| formula | system | theory | remark | shortest bond from adsorbate Rh to surface Rh [Å] | shortest bond from adsorbate Cl to surface Rh [Å] | longest Rh-Cl bond length within the adsorbate [Å] |
|---|---|---|---|---|---|---|
| RhCl2 adsorbed on Rh(111) precovered with 9.9 O per nm² | 1.01 nm² cell | rev-vdW-DF2 | the layer rearranges into a higher form than its reference, and a lower one may exist; the search may have missed a lower arrangement of the layer | 2.42 | 2.40 | 2.36 |